As2Li4O7 (P-1) was studied in r2SCAN, where its electron occupation of the 4s subshell per arsenic atom equals 0.5, its band center ε_4s − E_VBM of occupied As states equals -7.96 eV, its electron occupation of the 4p subshell per arsenic atom equals 1.2, its band center ε_4p − E_VBM of occupied As states equals -4.19 eV, its electron occupation of the 2p subshell per oxygen atom equals 5.1 and its band center ε_2p − E_VBM of occupied O states equals -1.87 eV.